DFT results

CuNa$_4$KO$_2$Se (P4/mmm, #123) by r2SCAN+D3(BJ) → formation energy per atom -1.3 eV atom⁻¹
NiS (Fm-3m) by DFT (PBEsol) (remark: doubtful) → formation energy per atom -0.3 eV atom⁻¹; vs measured: NiS (α): formation enthalpy = -82 kJ/mol